Simulation summary

Mg3H4Se5 (space group P-3m1), neutral H interstitial, 36-atom cell, from the pure elements / PET-OMat-S+D3(BJ) (machine-learned potential) / formation energy: 0.42 eV